Calculated properties

## trigonal Y2ZrCu3 in P-3m1, No. 164
PBEsol results
density of electronic states g(E) within roughly 0.2 eV on either side of the Fermi level: 1.114 states/eV per atom
arithmetic mean of the Voigt and Reuss shear moduli: 32.09 GPa
VRH Young's modulus: 86.10 GPa
elastic stiffness c11: 141.9 GPa
elastic stiffness c12: 68.14 GPa
elastic stiffness c13: 66.16 GPa

## cubic Y2CuIn in Fm-3m, No. 225
LDA results
density of electronic states g(E) within roughly 0.2 eV on either side of the Fermi level: 0.914 states/eV per atom
average band velocity magnitude at E_F: 2.015 10⁵ m/s
arithmetic mean of the Voigt and Reuss shear moduli: 29.71 GPa
VRH Young's modulus: 78.96 GPa
elastic stiffness c11: 103.6 GPa
elastic stiffness c12: 63.65 GPa

## orthorhombic NbInPb in Cmcm, No. 63
BEEF-vdW results
calculated VBM–CBM gap: 0.00 eV

## tetragonal PtNi2Ga in I-4m2, No. 119
LDA (VWN) results
density of electronic states g(E) within roughly 0.2 eV on either side of the Fermi level: 1.258 states/eV per atom
average band velocity magnitude at E_F: 2.177 10⁵ m/s
largest atomic spin magnetic moment: 0.000 Bohr magnetons

## tetragonal SrVNO2 in P4mm, No. 99
PET-OMAD-S (machine-learned potential) results
average volume per atom: 12.0 Å3/atom

## cubic Si4GeC3 in P-43m, No. 215
AM05 results
density of electronic states g(E) within roughly 0.4 eV on either side of the Fermi level: 0.198 states/eV per atom
mixing enthalpy with respect to F-43m SiC and F-43m SiGe: 404.0 meV/atom

## orthorhombic FeRhPt4 in Amm2, No. 38, using the FeRhNi4 cell parameters
PBEsol results
net spin moment: 0.58 Bohr magnetons per atom

## Sc5C3N in P63mc, +4.5% shear strain between [0001] and [1-100]
MACE-MPA-0 (machine-learned potential) results
wavenumber of the lowest-lying optical phonon at the Brillouin zone centre (negative if imaginary): 57.50 1/cm

## CuInAl3GaO8 in R3m, -0.5% biaxial strain in the (0001) plane
PBEsol results
strain energy: 0.502 meV/atom
mean in-plane normal stress in the tension-positive convention: -1.592 GPa

## Ag2Rh3Zn in P4/mmm
PBEsol results
bulk modulus K: 185 GPa

## MoCo2 in Cmcm, at 20 GPa
r2SCAN results
average volume per atom: 11.0 Å3/atom

## tetragonal ScSi2NbO8 in I-4m2, No. 119
PBEsol results
remark: without LO-TO splitting
highest optical phonon frequency at Γ: 1025 1/cm